| Formula | Space group | Case | Method | Remark | Result |
|---|---|---|---|---|---|
| monoclinic ThTiBr$_{8}$ | Cm | - | r²SCAN+rVV10 | - | computed band gap 2.25 eV |
| monoclinic Rb$_{2}$ThO$_{3}$ | C2/m | temperature: 300 | DFT (r2SCAN) | - | τ$_{4ph}$⁻¹/τ$_{tot}$⁻¹ for heat-carrying modes (r2SCAN-BTE, T = 300 K) 21 %; phonon mean free path at which the normalized cumulative κ$_{L}$ reaches 0.5 (BTE with r2SCAN, T = 300 K) 4.2 nm |
| rhombohedral Ni$_{3}$CdInS$_{2}$ | R-3m | - | DFT (PBEsol) | - | E$_{form}$ -0.43 eV atom⁻¹ |
| tetragonal LiAu$_{3}$ | I4/mmm | - | DFT (PBEsol) | - | density ρ 15.53 g/cm³; total DOS at the Fermi energy 0.22 per eV per atom |
| TbTa4C5 | R-3m | - | PBEsol, Reuss's bound at 300 K | - | Reuss lower bound on the bulk modulus at T = 300 K from GGA-PBEsol 281 GPa |
| monoclinic Na$_{2}$LiVF$_{6}$ | C2/m | - | r²SCAN+U | - | density ρ 3.21 g/cm³; ΔE vs. competing phases 13 meV per atom |
| rhombohedral Ba$_{2}$Zn$_{3}$Se | R-3m | - | r²SCAN+rVV10 | - | E$_{form}$ -0.84 eV atom⁻¹ |
| orthorhombic PbMgSe$_{2}$ | Pmmn | - | r²SCAN+rVV10 | without LO-TO splitting | maximum zone-center phonon frequency (no LO-TO splitting) 231 1/cm |